formula; space group; method; remark; K/G; speed of sound (longitudinal) [km/s]; transverse sound velocity [km/s]; v_m [km/s]; θ_D [K]; glass limit of κ_lat [W/m-K]
Zr3FeAl3Sn2; P-62m, #189; r2SCAN; metallic, and in good metals electrons carry most of the heat; 1.74; 5.51; 3.14; 3.49; 389; 0.92
La3CuO2S3; Pnma, #62; r2SCAN; -; 1.99; 5.09; 2.79; 3.11; 345; 0.82
Mn2Al3Si2; Cm, #8; r2SCAN; metallic, and in good metals electrons carry most of the heat; 1.25; 7.61; 4.73; 5.22; 658; 1.7
TiPt3Al2; Pmmm, #47; r2SCAN; metallic, and in good metals electrons carry most of the heat; 2.53; 4.93; 2.51; 2.81; 341; 0.92
Ca2MgPtO6; P21/c, #14; r2SCAN; -; 2.10; 6.44; 3.47; 3.88; 511; 1.5
La5Te7; C2/m, #12; r2SCAN+rVV10; metallic, and in good metals electrons carry most of the heat; 2.38; 3.53; 1.83; 2.05; 184; 0.36
In3AsTe3; Cm, #8; r2SCAN+rVV10; -; 1.90; 3.17; 1.76; 1.96; 181; 0.36
Ca3AuAl3Si2; P-62m, #189; r2SCAN; metallic, and in good metals electrons carry most of the heat; 1.22; 6.11; 3.83; 4.21; 460; 1.0
V8Au; I4/mmm, #139; r2SCAN; metallic, and in good metals electrons carry most of the heat; 3.03; 5.91; 2.83; 3.18; 396; 1.1
Mn8Si2B3; Pmmn, #59; r2SCAN; metallic, and in good metals electrons carry most of the heat; 1.34; 7.01; 4.29; 4.74; 637; 1.8
Cs2SrV4O12; P4/mmm; r2SCAN; -; 2.13; 4.94; 2.65; 2.96; 333; 0.81
Zr3Ni2Pd2Sb4; Pm; r2SCAN; metallic, and in good metals electrons carry most of the heat; 2.74; 4.52; 2.24; 2.51; 276; 0.68
Sn3GeTe4; R3m, #160; r2SCAN+rVV10; -; 1.58; 3.29; 1.93; 2.14; 202; 0.40
Sc4GeSiN2; P-6m2, #187; r2SCAN; metallic, and in good metals electrons carry most of the heat; 1.45; 7.76; 4.65; 5.14; 619; 1.5
Sc4IrIn3; P4/mmm, #123; r2SCAN; metallic, and in good metals electrons carry most of the heat; 1.73; 4.54; 2.59; 2.88; 312; 0.71
La8Sn5Sb; I-4, #82; r2SCAN; metallic, and in good metals electrons carry most of the heat; 1.85; 3.67; 2.06; 2.29; 211; 0.41
Rh4ZnAl3; Pmmm, #47; r2SCAN; metallic, and in good metals electrons carry most of the heat; 1.85; 6.43; 3.60; 4.01; 505; 1.4
Y4Ni2Ag5; P2/m, #10; r2SCAN; metallic, and in good metals electrons carry most of the heat; 3.34; 3.81; 1.76; 1.98; 214; 0.53
HfTiRh2; P4/mmm, #123; r2SCAN; metallic, and in good metals electrons carry most of the heat; 4.48; 4.74; 1.96; 2.22; 263; 0.76
Fe3Co; Cmcm, #63; r2SCAN; metallic, and in good metals electrons carry most of the heat; 1.94; 6.41; 3.54; 3.95; 522; 1.5
HfNb3O6; R-3, #148; r2SCAN; -; 2.19; 6.10; 3.25; 3.63; 449; 1.2
Sr2MgAg3Sb4; P-4m2, #115; r2SCAN+rVV10; metallic, and in good metals electrons carry most of the heat; 2.70; 3.65; 1.82; 2.04; 204; 0.46
Sc3CoGa5; P-62m, #189; r2SCAN; metallic, and in good metals electrons carry most of the heat; 1.45; 5.78; 3.47; 3.84; 447; 1.1
CaLa3Rh8; R3m, #160; r2SCAN; metallic, and in good metals electrons carry most of the heat; 3.08; 4.61; 2.19; 2.47; 278; 0.72
FrSbO3; R-3; r2SCAN+rVV10; -; 1.60; 3.02; 1.77; 1.96; 210; 0.47
CuTiTe2; P21/m; r2SCAN; metallic, and in good metals electrons carry most of the heat; 1.62; 3.92; 2.28; 2.53; 263; 0.57
Y2CuZn2; C2/m, #12; r2SCAN; metallic, and in good metals electrons carry most of the heat; 2.73; 4.22; 2.09; 2.35; 255; 0.62
MnTiTe3; R-3; r2SCAN+rVV10; -; 1.95; 3.68; 2.03; 2.26; 226; 0.49
Sc2ZrO; Cmmm; r2SCAN; metallic, and in good metals electrons carry most of the heat; 1.71; 6.23; 3.57; 3.96; 454; 1.1
C12H8CoN8; P-1, #2; r2SCAN+rVV10; -; 2.47; 3.77; 1.93; 2.16; 298; 0.91
Zn8Ga2Al; C2/m; r2SCAN; metallic, and in good metals electrons carry most of the heat; 2.79; 3.97; 1.95; 2.19; 262; 0.71
Mg2IrH7; R-3m; r2SCAN; -; 1.93; 4.45; 2.47; 2.75; 378; 1.1